Relaxed structures from a DFT study of (CH3)3CNH2 adsorbed on Rh(111) precovered with 1.9 (MeCp) per nm²

They can include metastable forms and reference structures, such as a clean host or a free molecule. Learned potentials proposed many of the starting structures, and made any amorphous part.

A slab (C22H32NRh100), relaxed in rev-vdW-DF2 with the first 50 atoms held:
155
Lattice="13.4753 0 0 -6.7377 11.67 0 0 0 25" pbc="T T F"
Rh 0 1.556 6
Rh 2.695 1.556 6
Rh 5.39 1.556 6
Rh 8.085 1.556 6
Rh 10.78 1.556 6
Rh -1.347 3.89 6
Rh 1.348 3.89 6
Rh 4.043 3.89 6
Rh 6.738 3.89 6
Rh 9.433 3.89 6
Rh -2.695 6.224 6
Rh 0 6.224 6
Rh 2.695 6.224 6
Rh 5.39 6.224 6
Rh 8.085 6.224 6
Rh -4.043 8.558 6
Rh -1.347 8.558 6
Rh 1.348 8.558 6
Rh 4.043 8.558 6
Rh 6.738 8.558 6
Rh -5.39 10.892 6
Rh -2.695 10.892 6
Rh 0 10.892 6
Rh 2.695 10.892 6
Rh 5.39 10.892 6
Rh 1.348 0.778 8.2
Rh 4.043 0.778 8.2
Rh 6.738 0.778 8.2
Rh 9.433 0.778 8.2
Rh 12.128 0.778 8.2
Rh 0 3.112 8.2
Rh 2.695 3.112 8.2
Rh 5.39 3.112 8.2
Rh 8.085 3.112 8.2
Rh 10.78 3.112 8.2
Rh -1.347 5.446 8.2
Rh 1.348 5.446 8.2
Rh 4.043 5.446 8.2
Rh 6.738 5.446 8.2
Rh 9.433 5.446 8.2
Rh -2.695 7.78 8.2
Rh 0 7.78 8.2
Rh 2.695 7.78 8.2
Rh 5.39 7.78 8.2
Rh 8.085 7.78 8.2
Rh -4.043 10.114 8.2
Rh -1.347 10.114 8.2
Rh 1.348 10.114 8.2
Rh 4.043 10.114 8.2
Rh 6.738 10.114 8.2
Rh -0.006 9.335 10.343
Rh 5.394 9.336 10.34
Rh 2.697 0.003 10.375
Rh 5.378 0.003 10.382
Rh 8.095 0.002 10.377
Rh 10.774 0.008 10.381
Rh -1.34 2.344 10.385
Rh 1.356 2.328 10.359
Rh 4.036 2.341 10.393
Rh 6.732 2.34 10.366
Rh 9.435 2.346 10.36
Rh -2.692 4.668 10.372
Rh -0.01 4.655 10.379
Rh 2.711 4.653 10.37
Rh 5.391 4.667 10.377
Rh 8.088 4.662 10.376
Rh -4.036 6.999 10.381
Rh -1.365 6.996 10.37
Rh 1.35 6.993 10.357
Rh 4.064 6.988 10.367
Rh 6.734 6.993 10.38
Rh 2.697 9.346 10.37
Rh -5.388 9.351 10.377
Rh -2.699 9.353 10.368
Rh -6.724 11.665 10.372
Rh 5.414 1.54 12.5
Rh 10.781 1.537 12.512
Rh -0.014 1.558 12.511
Rh 8.088 1.558 12.516
Rh 1.351 3.882 12.507
Rh 2.668 6.24 12.499
Rh 0.026 6.25 12.504
Rh 8.085 6.262 12.5
Rh -4.039 8.547 12.502
Rh 1.341 8.548 12.51
Rh -1.331 8.569 12.511
Rh 4.044 8.567 12.497
Rh 6.711 8.572 12.516
Rh 0.002 10.878 12.513
Rh 5.384 10.88 12.511
Rh 2.682 1.558 12.596
Rh 6.748 3.886 12.586
Rh 9.436 3.882 12.595
Rh -1.324 3.883 12.729
Rh 4.034 3.898 12.711
Rh -2.687 6.242 12.706
Rh 5.388 6.255 12.738
Rh -5.42 10.877 12.734
Rh -2.69 10.88 12.717
Rh 2.676 10.89 12.671
C 2.696 1.016 14.635
C 6.304 4.173 14.624
C 9.914 4.174 14.629
C 3.858 0.095 14.699
C 1.501 0.154 14.71
C 4.946 3.598 14.685
C 11.27 3.591 14.709
C 3.983 4.663 14.744
C 6.123 5.639 14.706
C 10.106 5.642 14.69
C -1.961 5.928 14.732
C -3.361 10.411 14.744
C -1.221 4.64 14.776
C 4.718 5.953 14.791
C -4.845 10.439 14.787
N 2.934 10.745 14.831
H 7.977 1.188 14.95
H 3.19 9.751 14.91
H 0.188 10.543 14.895
H 3.813 11.271 14.94
H 4.834 0.4 15.083
H 0.541 0.524 15.082
H 4.772 2.593 15.066
H 11.448 2.583 15.092
H 6.9 6.301 15.095
H 9.337 6.314 15.074
H -1.527 6.843 15.143
H 2.706 1.957 15.197
H 7.108 3.692 15.19
H 9.101 3.712 15.196
H 2.984 4.568 15.174
H 0.787 5.314 15.208
H 3.135 7.359 15.232
H 8.108 8.378 15.191
H -2.796 9.573 15.16
H 0.555 3.55 15.354
H 4.789 8.017 15.419
H 6.773 9.533 15.411
C 0.08 4.529 15.523
C 7.856 9.392 15.541
C 4.162 7.122 15.558
H 0.929 9.199 15.793
C 0.722 10.281 15.829
C 8.452 0.92 15.915
H 9.377 1.509 16.017
C 2.007 11.094 15.963
H -0.101 4.645 16.609
H 4.134 6.881 16.639
H -5.382 9.454 16.62
H 7.77 1.201 16.732
H 0.056 10.484 16.683
H 2.952 9.657 17.314
C 2.727 10.734 17.273
H 3.673 11.291 17.367
H 2.098 10.984 18.141

A slab (C22H32NRh100), relaxed in rev-vdW-DF2 with the first 50 atoms held:
155
Lattice="13.4753 0 0 -6.7377 11.67 0 0 0 25" pbc="T T F"
Rh 0 1.556 6
Rh 2.695 1.556 6
Rh 5.39 1.556 6
Rh 8.085 1.556 6
Rh 10.78 1.556 6
Rh -1.347 3.89 6
Rh 1.348 3.89 6
Rh 4.043 3.89 6
Rh 6.738 3.89 6
Rh 9.433 3.89 6
Rh -2.695 6.224 6
Rh 0 6.224 6
Rh 2.695 6.224 6
Rh 5.39 6.224 6
Rh 8.085 6.224 6
Rh -4.043 8.558 6
Rh -1.347 8.558 6
Rh 1.348 8.558 6
Rh 4.043 8.558 6
Rh 6.738 8.558 6
Rh -5.39 10.892 6
Rh -2.695 10.892 6
Rh 0 10.892 6
Rh 2.695 10.892 6
Rh 5.39 10.892 6
Rh 1.348 0.778 8.2
Rh 4.043 0.778 8.2
Rh 6.738 0.778 8.2
Rh 9.433 0.778 8.2
Rh 12.128 0.778 8.2
Rh 0 3.112 8.2
Rh 2.695 3.112 8.2
Rh 5.39 3.112 8.2
Rh 8.085 3.112 8.2
Rh 10.78 3.112 8.2
Rh -1.347 5.446 8.2
Rh 1.348 5.446 8.2
Rh 4.043 5.446 8.2
Rh 6.738 5.446 8.2
Rh 9.433 5.446 8.2
Rh -2.695 7.78 8.2
Rh 0 7.78 8.2
Rh 2.695 7.78 8.2
Rh 5.39 7.78 8.2
Rh 8.085 7.78 8.2
Rh -4.043 10.114 8.2
Rh -1.347 10.114 8.2
Rh 1.348 10.114 8.2
Rh 4.043 10.114 8.2
Rh 6.738 10.114 8.2
Rh 4.043 2.333 10.344
Rh 9.434 2.334 10.343
Rh 6.738 7.002 10.344
Rh -0.001 0 10.36
Rh 6.738 2.34 10.377
Rh -1.35 2.35 10.368
Rh 1.348 2.354 10.373
Rh -2.678 4.673 10.374
Rh 0.003 4.673 10.376
Rh 2.682 4.671 10.381
Rh 5.4 4.664 10.376
Rh 8.085 4.668 10.372
Rh -4.032 7.014 10.381
Rh -1.339 7.007 10.38
Rh 1.34 7.007 10.38
Rh 4.033 7.009 10.38
Rh -5.373 9.323 10.369
Rh -2.692 9.335 10.378
Rh 0.001 9.326 10.379
Rh 2.693 9.331 10.377
Rh 5.376 9.328 10.369
Rh -4.026 11.663 10.366
Rh -1.351 11.66 10.383
Rh 1.353 11.655 10.377
Rh 4.023 11.662 10.372
Rh -0.008 1.525 12.499
Rh 2.708 1.565 12.507
Rh 5.383 1.57 12.518
Rh 8.096 1.569 12.514
Rh 10.762 1.566 12.514
Rh 4.045 3.878 12.515
Rh 9.427 3.876 12.508
Rh -2.73 6.207 12.504
Rh 2.722 6.205 12.502
Rh 5.408 6.225 12.514
Rh 8.069 6.23 12.516
Rh 6.737 8.539 12.508
Rh -5.414 10.911 12.497
Rh 0.006 10.929 12.502
Rh 5.417 10.905 12.499
Rh -0.002 6.222 12.591
Rh -1.352 8.559 12.586
Rh 1.348 8.56 12.591
Rh -1.367 3.874 12.704
Rh 1.361 3.873 12.735
Rh 6.728 3.886 12.677
Rh -4.067 8.553 12.737
Rh 4.063 8.551 12.704
Rh -2.699 10.915 12.706
Rh 2.703 10.917 12.738
C -0.023 5.673 14.629
C -1.814 8.843 14.626
C 1.83 8.814 14.629
C -0.747 3.415 14.734
C -1.199 4.778 14.687
C 1.16 4.788 14.711
C 3.194 8.243 14.686
C -3.174 8.267 14.71
C 4.148 9.317 14.735
C -1.996 10.311 14.684
C 2.004 10.28 14.712
C -3.402 10.606 14.736
C 0.737 3.412 14.782
N 7.061 4.004 14.824
C -4.151 9.324 14.784
C 3.407 10.604 14.784
H 5.3 1.917 14.945
H 7.946 3.478 14.893
H 7.318 4.999 14.909
H 4.363 4.27 14.958
H -2.171 5.111 15.058
H 2.116 5.137 15.107
H 3.391 7.236 15.058
H -3.356 7.264 15.104
H 1.224 10.936 15.105
H -1.219 10.981 15.056
H 11.74 0.32 15.232
H 1.117 1.333 15.233
H -1.328 2.591 15.151
H -0.032 6.602 15.207
H 1.031 8.34 15.206
H -1.007 8.386 15.205
H 5.152 9.227 15.153
H 7.326 10.02 15.226
H -3.822 11.522 15.156
H 10.104 1.014 15.376
H 2.555 2.381 15.352
H 7.538 8.255 15.372
C 10.704 0.107 15.542
C 1.471 2.333 15.533
C 8.026 9.227 15.539
H 6.772 1.531 15.88
C 5.85 2.137 15.881
C 4.902 4.467 15.905
H 5.137 5.544 15.935
C 6.172 3.626 15.973
H 1.292 2.448 16.62
H -5.26 9.345 16.623
H 3.973 11.552 16.626
H 5.228 1.828 16.735
H 4.239 4.227 16.751
H 7.87 3.336 17.319
C 6.939 3.923 17.27
H 7.198 4.992 17.337
H 6.328 3.665 18.148

A slab (C22H32NRh100), relaxed in rev-vdW-DF2 with the first 50 atoms held:
155
Lattice="13.4753 0 0 -6.7377 11.67 0 0 0 25" pbc="T T F"
Rh 0 1.556 6
Rh 2.695 1.556 6
Rh 5.39 1.556 6
Rh 8.085 1.556 6
Rh 10.78 1.556 6
Rh -1.347 3.89 6
Rh 1.348 3.89 6
Rh 4.043 3.89 6
Rh 6.738 3.89 6
Rh 9.433 3.89 6
Rh -2.695 6.224 6
Rh 0 6.224 6
Rh 2.695 6.224 6
Rh 5.39 6.224 6
Rh 8.085 6.224 6
Rh -4.043 8.558 6
Rh -1.347 8.558 6
Rh 1.348 8.558 6
Rh 4.043 8.558 6
Rh 6.738 8.558 6
Rh -5.39 10.892 6
Rh -2.695 10.892 6
Rh 0 10.892 6
Rh 2.695 10.892 6
Rh 5.39 10.892 6
Rh 1.348 0.778 8.2
Rh 4.043 0.778 8.2
Rh 6.738 0.778 8.2
Rh 9.433 0.778 8.2
Rh 12.128 0.778 8.2
Rh 0 3.112 8.2
Rh 2.695 3.112 8.2
Rh 5.39 3.112 8.2
Rh 8.085 3.112 8.2
Rh 10.78 3.112 8.2
Rh -1.347 5.446 8.2
Rh 1.348 5.446 8.2
Rh 4.043 5.446 8.2
Rh 6.738 5.446 8.2
Rh 9.433 5.446 8.2
Rh -2.695 7.78 8.2
Rh 0 7.78 8.2
Rh 2.695 7.78 8.2
Rh 5.39 7.78 8.2
Rh 8.085 7.78 8.2
Rh -4.043 10.114 8.2
Rh -1.347 10.114 8.2
Rh 1.348 10.114 8.2
Rh 4.043 10.114 8.2
Rh 6.738 10.114 8.2
Rh 5.39 0.003 10.347
Rh 9.442 2.333 10.348
Rh 0.001 -0.001 10.377
Rh -1.334 2.332 10.374
Rh 1.337 2.332 10.368
Rh 6.736 2.343 10.362
Rh 4.03 2.353 10.387
Rh -2.695 4.683 10.373
Rh 0.003 4.681 10.372
Rh 2.705 4.66 10.371
Rh 5.387 4.671 10.375
Rh 8.077 4.667 10.357
Rh -1.345 6.997 10.371
Rh 1.345 6.989 10.384
Rh 4.054 6.999 10.373
Rh 6.728 7.007 10.373
Rh 9.437 6.988 10.376
Rh -2.691 9.325 10.354
Rh -0.005 9.325 10.358
Rh 2.693 9.34 10.381
Rh 5.392 9.348 10.365
Rh -5.384 9.352 10.383
Rh -4.049 11.668 10.367
Rh 1.356 11.663 10.37
Rh 4.044 11.657 10.396
Rh 5.387 1.524 12.502
Rh 2.708 1.559 12.507
Rh 8.082 1.565 12.508
Rh 10.757 1.579 12.503
Rh -1.349 3.872 12.501
Rh 1.353 3.894 12.508
Rh 9.415 3.879 12.507
Rh 2.685 6.23 12.511
Rh 8.098 6.226 12.505
Rh 6.733 8.549 12.505
Rh -4.048 8.559 12.502
Rh 1.363 8.561 12.506
Rh 4.045 8.569 12.517
Rh -2.679 10.881 12.505
Rh -0.019 10.891 12.512
Rh 6.742 3.874 12.605
Rh -1.352 8.566 12.596
Rh 5.401 10.871 12.644
Rh -0.013 1.574 12.694
Rh -2.717 6.203 12.728
Rh 0.007 6.218 12.711
Rh 5.397 6.244 12.691
Rh -5.366 10.877 12.712
Rh 2.658 10.904 12.661
Rh 4.041 3.872 12.753
C 6.255 4.188 14.639
C -1.374 8.007 14.63
C 1.578 0.141 14.7
C 12.855 0.985 14.699
C 0.766 1.374 14.7
C 6.121 5.66 14.676
C -0.625 5.754 14.739
C 4.725 6.006 14.726
C -2.544 7.108 14.707
C -0.187 7.123 14.696
C -6.044 10.675 14.744
C 6.03 11.174 14.66
H 8.147 1.511 14.849
C 4.875 3.641 14.767
C 3.953 4.748 14.759
C -2.11 5.738 14.779
N 2.718 10.752 14.839
H 2.693 9.727 14.94
H 0.025 11.025 14.931
H 6.928 6.304 15.031
H 3.699 11.02 14.964
H 2.6 0.109 15.083
H 5.192 1.51 15.051
H 12.048 1.61 15.086
H 1.143 2.323 15.087
H 4.33 6.944 15.121
H -3.509 7.439 15.094
H 0.782 7.466 15.066
H 7.154 8.563 15.129
H 7.062 3.712 15.21
H 10.902 3.659 15.17
H 2.946 4.698 15.182
H -0.04 4.932 15.159
H -1.391 8.956 15.175
H 5.334 10.661 15.34
H 9.531 4.769 15.39
H -4.67 9.165 15.44
H 3.569 2.089 15.509
C 4.634 2.353 15.501
C 10.619 4.664 15.523
C 7.738 9.419 15.508
C 8.655 1.216 15.79
H 9.68 1.618 15.754
C 0.501 10.814 15.91
C 1.917 11.371 15.951
H 0.504 9.724 16.063
H 8.125 1.687 16.632
H 4.975 2.459 16.55
H -2.628 4.729 16.604
H 7.481 9.562 16.576
H -0.115 11.272 16.699
C 2.596 10.986 17.275
H 3.622 11.385 17.323
H 2.642 9.891 17.39
H 2.033 11.393 18.128
